formula & space group & case & method & remark & result \\
\hline
NiCu2Al & I4/mmm & (100) surface plane, 7.0 Å film & AM05 & - & calculated energy gap 0.00 eV \\
ZrTi3Ni8 & Immm & - & EAM (force field) & doubtful: it relaxed to a cell whose proportions differ from the given one's by over 8% & V/N 13.2 Å^3/atom \\
ZrCo5 & F-43m & - & PBEsol+DMFT & - & maximum long-time d-shell magnetic moment in the paramagnetic phase 1.534 μB; maximum equal-time d-shell moment 1.829 μB \\
VMoO5 & Cm & (010) surface plane, 3.7 Å film & BLYP & - & E_vac − E_CBM 4.88 eV \\
CaFeO2Cl & C2/m & - & r²SCAN & - & largest local spin magnetic moment μ_spin 4.089 μB \\
CdHg4S2Se3 & Imm2 & neutral native Hg interstitial (Hg_i), 30-atom cell, from the pure elements & BEEF-vdW & doubtful: it includes the strain energy of another functional's geometry & defect formation energy 2.25 eV \\
Pb2Ti4O9F2 & C2/m & - & LDA & - & V/N 12.0 Å^3/atom \\
Mg4CdTe5 & Cm & neutral vacant Mg site (VMg) (site 4 of 4), 30-atom cell, from the pure elements & LAK & doubtful: it includes the strain energy of another functional's geometry & defect formation energy 4.16 eV \\
VPd2NiGe2 & P-4m2 & - & PBEsol & - & cell parameter a 3.573 Å; unit-cell edge length c 6.646 Å; density 9.155 g/cm³; average nearest-neighbor distance ⟨dNN⟩ 2.478 Å; shortest nearest-neighbor distance 2.469 Å \\
Hf14ReTe10 & I4/m & - & r²SCAN+rVV10 & - & N(E) within ~0.4 eV of EF 0.401 states/eV per atom \\
GaAlB2P4 & Cm & - & optB88-vdW & - & calculated direct band gap 1.114 eV \\
TaVN & P3m1 & (11-20) surface plane, 6.0 Å film & optPBE-vdW & doubtful: it includes the strain energy of another functional's geometry & surface formation energy 2.90 J/m^2 \\
orthorhombic Pt3Si & - & (001) surface plane, 13.8 Å film & r²SCAN & - & workfunction 5.09 eV \\
Hf3Ta4NbC8 & Cm & O replacing C (OC) (site 2 of 8), 1 in 24 & SevenNet-0 (machine-learned potential) & - & substitution energy E_sub -3.10 eV \\
CuH3NCl & I213 & neutral vacant H site (VH), 48-atom cell & PBEsol & - & net spin magnetic moment per cell 1 μB; largest local spin magnetic moment μ_spin 0.352 μB \\
orthorhombic HgO & - & Bi replacing Hg (BiHg), 12.5% Bi & r²SCAN+D3(BJ) & - & calculated E_gap (HOMO-LUMO) 0.000 eV \\
Y6AsSe5 & C2/m & N replacing Se (NSe) (site 2 of 3), 1 in 15 & BEEF-vdW & doubtful: it includes the strain energy of another functional's geometry & substitution energy E_sub 0.49 eV \\
Nb2RhAl3 & P63/mmc & neutral vacant Al site (VAl), 36-atom cell, from the pure elements & PBEsol & - & defect formation energy 2.99 eV \\
double perovskite Sr2CoTeO6 & - & Cr replacing Co (CrCo), 1 in 4 & HSE06 & doubtful: the moment doesn't fit the electron count, so bands are partly filled on this k-mesh & calculated largest energy gap near the Fermi level 2.359 eV; calculated E_gap (HOMO-LUMO) 0.000 eV; net spin magnetic moment per cell 12.75 μB; largest local spin magnetic moment μ_spin 2.969 μB \\
Ba2MgAu & - & (110) film, about 8 Å thick (on the ordered crystal's own axes), with Ag for the outermost Au & PBEsol & - & calculated energy gap 0.00 eV \\
Ca2Pt2Sn & Immm & - & PET-MAD-S 1.6 (machine-learned potential) & - & lowest ω_opt(Γ) (< 0 if imaginary) 62.98 cm^-1 \\
cubic Sc2O3 & Ia-3 & Ta replacing Sc (TaSc) (site 1 of 2), 1 in 16 & PBEsol & - & cell parameter a 9.795 Å; mean dopant-site bond length (CN = 6) 2.084 Å; relative change in volume per atom 0.201 % \\
RbKCd2As2 & P-3m1 & (11-20) surface plane, 11.3 Å film & HISS & - & E_vac − E_CBM 3.07 eV \\
RaAs3 & C2/m & Rb replacing Ra (RbRa), 1 in 8 & r²SCAN & - & cell parameter a 10.49 Å; b-axis length 7.847 Å; unit-cell edge length c 6.299 Å; mean dopant-site bond length (CN = 10) 3.625 Å; relative change in volume per atom 0.022 % \\